Simulation summary

r2SCAN meta-GGA run on Ba2GaO3 (P63mc, No. 186) finished: largest atomic moment = 0.23 μB, magnetisation = 0.00 T, lead of parallel spins over the best other order = -32 meV per magnetic atom
r2SCAN meta-GGA run on CoMn3Ni2 (C2/m, No. 12) finished: largest atomic moment = 3.58 μB, magnetisation = 0.94 T, size of the spin polarisation at Fermi level = 44 %, lead of parallel spins over the best other order = -71 meV per magnetic atom
DFT (PBEsol) run on Co2CuIn2NiTi2 (P-4m2, No. 115) (remark: the magnetic order is undecided) finished: largest atomic moment = 0.90 μB, magnetisation = 0.00 T, size of the spin polarisation at Fermi level = 0.00 %, lead of parallel spins over the best other order = -1 meV per magnetic atom
r2SCAN+U run on Ni2SiO5 (P21/c) finished: largest atomic moment = 1.20 μB, magnetisation = 0.27 T, size of the spin polarisation at Fermi level = 100 %, lead of parallel spins over the best other order = 14 meV per magnetic atom
HSE06 hybrid DFT run on Ca2F8PtRh (C2/m, No. 12) finished: largest atomic moment = 0.45 μB, magnetisation = 0.00 T
r2SCAN meta-GGA run on Cr5Si3 (F222, No. 22) finished: largest atomic moment = 2.70 μB, magnetisation = 0.00 T, size of the spin polarisation at Fermi level = 0.00 %, lead of parallel spins over the best other order = -144 meV per magnetic atom
r2SCAN+rVV10 run on In2O7W (C2/c, No. 15) finished: largest atomic moment = 0.56 μB, magnetisation = 0.00 T, lead of parallel spins over the best other order = -1 meV per magnetic atom
r2SCAN+U run on pyroxmangite (MnSiO3) (P-1) (remark: the magnetic order is undecided) finished: largest atomic moment = 4.26 μB, magnetisation = 0.00 T, lead of parallel spins over the best other order = -7 meV per magnetic atom
r2SCAN meta-GGA run on B2Mn3Y (P6/mmm, No. 191) finished: largest atomic moment = 2.39 μB, magnetisation = 1.07 T, size of the spin polarisation at Fermi level = 53 %, lead of parallel spins over the best other order = 44 meV per magnetic atom
r2SCAN meta-GGA run on Co2Mo2Si2Zr3 (P4/nmm, No. 129) (remark: the magnetic order is undecided) finished: largest atomic moment = 1.61 μB, magnetisation = 0.19 T, size of the spin polarisation at Fermi level = 25 %, lead of parallel spins over the best other order = 0.0 meV per magnetic atom
r2SCAN meta-GGA run on Dy2Eu3Si3 (Pnma, No. 62) (remark: 4f moments left out; the magnetic order is undecided) finished: largest atomic moment = 6.77 μB, magnetisation = 1.15 T, size of the spin polarisation at Fermi level = 84 %, lead of parallel spins over the best other order = 2 meV per magnetic atom
r2SCAN meta-GGA run on As8FeNi3 (P2/m, No. 10) finished: largest atomic moment = 1.22 μB, magnetisation = 0.00 T, size of the spin polarisation at Fermi level = 0.00 %, lead of parallel spins over the best other order = -30 meV per magnetic atom
r2SCAN meta-GGA run on BFe6Si2 (P-62m, No. 189) finished: largest atomic moment = 2.45 μB, magnetisation = 1.61 T, size of the spin polarisation at Fermi level = 47 %, lead of parallel spins over the best other order = 61 meV per magnetic atom
r2SCAN+rVV10 run on IrTaO5 (P2/c) finished: largest atomic moment = 0.29 μB, magnetisation = 0.00 T, size of the spin polarisation at Fermi level = 0.00 %, lead of parallel spins over the best other order = -18 meV per magnetic atom
r2SCAN+rVV10 run on Y3RuSb4 (P-3m1) (remark: the magnetic order is undecided) finished: largest atomic moment = 0.23 μB, magnetisation = 0.01 T, size of the spin polarisation at Fermi level = 2 %, lead of parallel spins over the best other order = 1 meV per magnetic atom
r2SCAN meta-GGA run on Mn3Ni (I4/mmm, No. 139) finished: largest atomic moment = 3.57 μB, magnetisation = 0.92 T, size of the spin polarisation at Fermi level = 27 %, lead of parallel spins over the best other order = -126 meV per magnetic atom